Computed values

According to CCSD(T)//ωB97X-D3(BJ), vapor-phase BH$_{3}$ addition to VOCl$_{3}$ producing VH(BH$_{2}$O)Cl$_{3}$ (remark: not checked against measurements) has a ΔH of reaction at 298 K of -14.3 kJ/mol.
At the r2SCAN-D4//ωB97X-D3(BJ) level, the gas-phase reaction MoOF4 + SiH(OSiH3)3 → MoO(Si(OSiH3)3)F3 + HF (second reactant: a molecular model of a hydride; surface modeled: silica) (remark: not checked against measurements) shows a ΔH of reaction at 298 K of 111.7 kJ/mol.
According to ωB97M-V//PBE0-D3(BJ), the gas-phase reaction cyclo[C(CH2CH3)CH2CH2CH2CH2CH] → cyclo[C(CH2CH3)CH2CH2CH2CHCH] + H (remark: not checked against measurements) has a molar reaction enthalpy at 298 K of 347.6 kJ/mol.
At the PBE0-D3(BJ) level, the gas-phase reaction PH2(NEt2) → PH + HNEt2 (remark: not checked against measurements) shows an enthalpy change of the reaction at 298 K of 200.5 kJ/mol and an entropy of reaction, ΔS$_{rxn}$ (T = 298 K, P = 1 bar) of 152 J/(mol K).
According to PW6B95-D3(BJ)//ωB97X-D3(BJ), the gas-phase reaction MoF6 + cyclo[NHSiH2NHSiH2] → Mo(cyclo[NSiH2NHSiH2])F5 + HF (second reactant: a molecular model of a silazane ring of two Si; surface modeled: silicon nitride) (remark: not checked against measurements; a structure keeps a stray imaginary mode) has a ΔH of reaction at 298 K of -7.6 kJ/mol.
According to ωB97M-V//ωB97X-D3(BJ), the exchange reaction SiHCl$_{3}$(g) + Al(C$_{2}$H$_{5}$)$_{3}$(g) → SiHCl$_{2}$CH$_{2}$CH$_{3}$(g) + Al(C$_{2}$H$_{5}$)$_{2}$Cl(g) (remark: not checked against measurements) has a ΔH of reaction at 298 K of -104.2 kJ/mol, a Δ$_{r}$G(100 °C, 1 bar) of -106.3 kJ/mol, a Δ$_{r}$G(200 °C, 1 bar) of -107.0 kJ/mol, a Δ$_{r}$G(300 °C, 1 bar) of -107.7 kJ/mol and a Δ$_{r}$G(400 °C, 1 bar) of -108.4 kJ/mol.
At the optB88-vdW//PBE0-D3(BJ) level, the gas-phase reaction NCCHO → HCO + CN (remark: not checked against measurements) shows a molar reaction enthalpy at 298 K of 423.7 kJ/mol.
According to PW6B95-D3(BJ)//ωB97X-D3(BJ) (ωB97X-V for some structures), the oxidative addition step from Ru(dmbd)(CO)$_{2}$ and NH$_{3}$ to RuH(dmbd)(NH$_{2}$)(CO)$_{2}$ (gas phase) (dmbd: 2,3-dimethylbutadiene) (remark: the same calculation in ωB97M-V missed its lab check on transition metals' reaction enthalpies; a species has a lower, rearranged form) has a ΔH of reaction at 298 K of 45.0 kJ/mol.
According to PBE0-D3(BJ)//ωB97X-D3(BJ), the gas-phase abstraction Ru(EtCp)(dmpd) + OH → Ru(cyclo[C(CHCH3)CHCHCHCH])(dmpd) + H2O (dmpd: 2,4-dimethylpentadienyl) (remark: the same calculation in ωB97M-V missed its lab check on transition metals' reaction enthalpies) has a ΔH of reaction at 298 K of -118.1 kJ/mol.
According to ωB97M-V//ωB97X-D3(BJ), the gas-phase reaction MoF6 + Si(NH2)3 → MoF5 + SiF(NH2)3 (second reactant: a molecular model of a K centre, which is a threefold Si with an unpaired electron; surface modeled: silicon nitride) (remark: not checked against measurements; the pair has a much lower bound form, so the molecule may stay on the site instead) has a ΔH of reaction at 298 K of -347.3 kJ/mol, a Δ$_{r}$G(100 °C, 1 bar) of -356.1 kJ/mol, a Δ$_{r}$G(200 °C, 1 bar) of -358.3 kJ/mol, a Δ$_{r}$G(300 °C, 1 bar) of -360.4 kJ/mol and a Δ$_{r}$G(400 °C, 1 bar) of -362.4 kJ/mol.
According to PW6B95-D3(BJ)//ωB97X-D3(BJ), vapor-phase H$_{2}$ addition to MoO$_{2}$Br$_{2}$ producing Mo(OH)$_{2}$Br$_{2}$ (remark: not checked against measurements) has a ΔH of reaction at 298 K of 8.1 kJ/mol.
At the r2SCAN-D4//ωB97X-D3(BJ) level, the gas-phase reaction Hf(CH3)2Cp2 + SiH3NHSiH3 → Hf(N(SiH3)2)(CH3)Cp2 + CH4 (second reactant: a molecular model of an imide bridge; surface modeled: silicon nitride) (remark: not checked against measurements) shows a ΔH of reaction at 298 K of -123.1 kJ/mol.